DFT results

At the PBEsol ΔSCF on r2SCAN geometries level, an O atom (bonded to 1 Si at 1.67 Å and 2 Hf at 2.13 to 2.24 Å; bonded to the added Si; 4.4 Å into the monoclinic HfO2(001) from the electrode's outer plane) at Si on Hf's site (2.9 Å into the monoclinic HfO2(001) from the electrode's outer plane) in a stack of monoclinic HfO2(001) slab confined between the (001) faces of two Ti3AlC electrodes (remark: atoms' shifts narrowly missed their lab check; one small model of the interface; the stack's own moments are left out; the shift's zero is unsure by a few tenths of an eV) shows an O 1s BE shift (zero at the mean line of defect-free monoclinic HfO2(001), 3–5.5 Å from the metal) of 0.81 eV, an initial-state contribution to the O 1s core-level shift relative to the average line 3 to 5.5 Å from the metal in defect-free monoclinic HfO2(001) of 0.35 eV and a final-state part of the O 1s CLS vs. the mean line in pristine m-HfO2(001) at 3–5.5 Å from the metal of 0.46 eV.

According to r²SCAN, a sodium–oxygen defect pair (NaCa–OF) in fluorite CaF2 (charge +2, Cs symmetry, local vibrational mode: the highest of 2, mainly a stretch of F-O) (remark: the structure may be metastable in r2SCAN; the structure changed as it relaxed) has a harmonic ¹⁶O → ¹⁸O isotope shift for the defect O atom of -28.0 cm-1.

According to transition-state theory on rev-vdW-DF2//r2SCAN+rVV10, the reaction F* + SiMe3* → SiMe3F (ligand's removal by a reducing agent's fragment; following SiMe3F → SiMe3* + F*; the grafted Si is bonded to three Co of the surface) on unpassivated Co(0001) surface (surface supercell of 0.84 nm²) (remark: not checked against measurements; a lower path may exist) has a log₁₀ of the first-order rate constant for barrier crossing at 100 °C, in s⁻¹ of 0.7, a log₁₀ of the first-order rate constant for barrier crossing at 200 °C, in s⁻¹ of 3.3, a log₁₀ of the first-order rate constant for barrier crossing at 300 °C, in s⁻¹ of 4.9 and a log₁₀ of the first-order rate constant for barrier crossing at 400 °C, in s⁻¹ of 6.1.

At the one-shot HSE06 on r2SCAN+rVV10 orbitals and geometries level, a free-standing (201) slab of antipolar orthorhombic (Pbca) ZrO2 with 8 cation layers (reference cell for hkl: 10.1 × 5.3 × 5.1 Å, adsorbate loading per face: 6 H2O per 75 Å²) (remark: this method missed its lab check; some molecules are loosely bound and turn easily; sensitive to the arrangement of H; the k-mesh can miss a band edge) shows an ionisation potential from the bulk valence band maximum averaged over the two faces of 7.87 eV.

According to transition-state theory on r2SCAN+rVV10 with PBEsol's prefactor, a single Co adatom on a coherently strained Rh bilayer on a substrate of Ru(0001) (remark: not checked against measurements; the program warned about an electronic state; the slab's magnetism may be an artefact; the added element's arrangement is assumed; only a scale, as the barrier is under 3 kT) has a k_hop per path along the easiest direction (T = 400 °C) of 1.8e+11 s⁻¹.

At the r2SCAN+rVV10 on r2SCAN geometries level, an extra Ir atom in amorphous Sc2O3 (charge +3, Fermi level at mid-gap, mean over cells' lowest sites) (remark: not checked against measurements; a learned potential made the glass) shows a solution energy relative to bulk Ir of 3.46 eV and a solution energy relative to a free Ir atom of -4.12 eV.

At the ωB97X-D3(BJ) level, the gas-phase ligand exchange Ni(acac)2 + SiH(CH3)3 → NiH(acac) + Si(CH3)3(OC(CH3)(CHC(CH3)(O))) (acac: acetylacetonate) shows a bond distance d(Si–H) (reactant 2, reacting bond) of 1.49 Å, a Si–H Mayer bond order in the second reactant (reacting bond) of 0.94 and a Hirshfeld charge of the silicon atom in the second reactant of 0.36 e.

At the r²SCAN level, potassium diffusion via vacancies in W2C (space group No. 162) (substitutional on the W site, paired with a W vacancy, chemical potentials limited by the elemental phases or spontaneous vacancy formation, competing compounds neglected) (remark: this method missed its lab check; diffusion in real samples may be far faster) shows an activation energy of diffusion with equilibrium vacancies, W-rich of 4.02 eV and an activation energy of diffusion with equilibrium vacancies, C-rich of 3.98 eV.

According to transition-state theory on RPBE//r2SCAN+rVV10, the etch step CH3Cl(g) → CH3 (on 1 Ge) + Cl (on 1 Ge) (CH3Cl breaking its C-Cl bond) on bare Ge(111), with adatoms and rest atoms (2×2) (in-plane cell area of 1.66 nm²) (remark: not checked against measurements) has a log₁₀[r(1 Torr, 25 °C)/s⁻¹] for reaction from the gas phase (r per free site) of -13.1, a log₁₀[r(1 Torr, 250 °C)/s⁻¹] for reaction from the gas phase (r per free site) of -6.5 and a log₁₀[r(1 Torr, 600 °C)/s⁻¹] for reaction from the gas phase (r per free site) of -2.8.

According to PBEsol on r2SCAN+rVV10 geometries, a free-standing fluorite-type CeO2 (Fm-3m) nanosheet with (111) faces and 6 cation layers (1×2, no adsorbates, 2 La_Ce + 1 V_O / 102 Å², dopants mid-film) (remark: not checked against measurements) has a solution energy (taking up hexagonal La2O3 and giving off fluorite CeO2) of 0.187 eV per La and a magnitude of the doping-induced change in the vacuum-level step of 0.11 eV.

At the DD-PBE0 on HSE06 geometries level, a boron–oxygen defect pair (BSi–ON) in Si2N2O (space group No. 36) (charge -1, spin 1/2, about C1 symmetry, nucleus: Si with 1 O at 1.64 Å, 3 N at 1.71 to 1.78 Å and 1 B at 2.27 Å, 2.27 Å from the atom with the most spin) (remark: this charge is never the stable one) shows a spin density integrated over the atom's Voronoi cell of 0.113 electrons.

According to r²SCAN, Ca at the Σ3 (112)[1-10] symmetric tilt grain boundary in bcc Mo (substituting on the most compressed Mo site, one solute atom per 0.73 nm²) (remark: this method missed its lab check) has a dopant or impurity segregation energy, bulk Mo substitutional site as zero (negative if trapped) of 0.13 eV.

At the r2SCAN+rVV10 level, the reaction O-H* + ReF6 → O-ReF5* + HF (first ligand exchange) on α-cristobalite SiO2(101) with 4.9 single silanols per nm² (1.63 nm² cell) (remark: this method missed its lab check on barriers) shows a forward reaction barrier from the adsorbed state of 0.58 eV, an ETS relative to separated reactants of 0.20 eV, a backward barrier from the adsorbed products of 0.53 eV and an overall energy barrier including desorption (largest rise from any state to a later one) of 0.58 eV.

At the r²SCAN level, an O atom (bonded to 3 In and 1 Zn; 3.65 Å from the defect) at an O vacancy (charge +2; the missing O was bonded to 3 In and 1 Zn; nearest metals Zn at 2.1 Å, In at 2.4 Å, In at 2.5 Å, In at 2.6 Å and In at 3.1 Å) in a-In-Zn-O (cation ratio In:Zn = 5:1) (remark: not checked against measurements; a learned potential made the glass; without the cell's charged background, about 0.2 eV higher per unit of positive charge; with the core hole its sign may differ) shows an initial-state chemical shift of the O 1s binding energy from its mean in the defect-free film of -0.27 eV and an initial-state O 1s core-level binding energy shift relative to the same atom in the defect-free structure of 0.07 eV.

According to r²SCAN, a Ga atom (bonded to 5 O at 1.87 to 2.07 Å) in a-Ga-Zn-O (cation ratio Ga:Zn = 5:1) (undefected host, quenched structure no. 5) (remark: such values missed their lab check; a learned potential made the glass) has a nuclear quadrupole coupling constant C_Q of ⁷¹Ga of -11.4 MHz and an asymmetry ηQ of the quadrupole coupling tensor of 0.37.

According to PBEsol on rescaled r2SCAN geometries, a freestanding 0.42-nm-thick (110)-oriented thin film of PtAl2 (space group No. 225) (number of atomic layers N = 2) (remark: this method missed its lab check on elements' work functions) has a WF of 4.51 eV.